Calculated properties

## tetragonal Hf2MoGa5 (I4/mmm), neutral point defect V_Mo, simulation box of 32 atoms
PBEsol+DMFT results
largest long-lived d-shell local moment in the paramagnetic state: 0.175 μB
largest instantaneous d-electron local moment: 1.727 μB